Computed values

A Si–O defect pair (Si_Hf–O_i) in monoclinic HfO2 (charge state -2, at the O site coordinated by 3 Hf at 2.04–2.14 Å) was studied in r²SCAN (remark: such values missed their lab check, which had only other elements; the frozen core may make Hf's shifts 10 to 20% too large), where its Hf 4f XPS binding energy shift from the pristine host (initial-state approximation, one atom 1.7 Å away from the defect center) equals -0.21 eV, its initial-state Hf 4f core-level binding energy shift relative to pristine bulk for an atom 2.4 Å from the defect center (3rd highest value among 3 inequivalent site types at that distance) equals -0.45 eV, its initial-state Hf 4f core-level shift (ΔBE) from pristine bulk for one atom in the shell 2.4 Å from the defect center, ranked 2nd of the shell's 3 site classes by decreasing value equals -0.20 eV, its Hf 4f binding energy shift from the defect-free crystal in the initial-state approximation, for one atom 2.4 Å from the defect centre (highest value of 3 site types at this distance) equals 0.26 eV, its Hf 4f XPS binding energy shift from the pristine host (initial-state approximation, one atom 4.7 Å away from the defect center) equals -0.33 eV and its Hf 4f XPS binding energy shift from the pristine host (initial-state approximation, one atom 4.9 Å away from the defect center) equals -0.63 eV.